First-principles data

Formula & System & Functional & Remark & Electron affinity [eV] \\
\hline
ordered WSe1.5S0.5 & sheet & GGA-PBE & doubtful & 3.78 \\
Zn3GeSSe2Te & sheet & HSE & - & 3.42 \\
Pb3GeSe4 & sheet & GGA-PBE & doubtful & 2.85 \\
ordered SnS1.5Se0.5 & sheet & DFT-LDA & doubtful & 5.39 \\